Computed values

1. ScLi6Na (10-10) (space group R-3m, no. 166), thickness t = 7.2 Å: DFT-PBEsol average nearest-neighbor distance ⟨d_NN⟩ 2.942 Å, height difference between the highest and lowest nuclei in the film 8.436 Å, smallest interatomic separation 2.699 Å
2. Ga2CO (11-20) (space group P3m1, no. 156), thickness t = 5.0 Å: DFT-PBE average nearest-neighbor distance ⟨d_NN⟩ 1.937 Å, height difference between the highest and lowest nuclei in the film 3.660 Å, smallest interatomic separation 1.910 Å
3. Co2FeMn (010) (space group Immm, no. 71), thickness t = 6.1 Å: DFT-PBE average nearest-neighbor distance ⟨d_NN⟩ 2.430 Å, height difference between the highest and lowest nuclei in the film 4.371 Å, smallest interatomic separation 2.390 Å
4. β-GaS (space group P63/mmc), sheet, 4 layers: PBE+D3(BJ) average nearest-neighbor distance ⟨d_NN⟩ 2.356 Å, thickness between the outermost atoms 27.94 Å, average spacing between neighboring layers 7.759 Å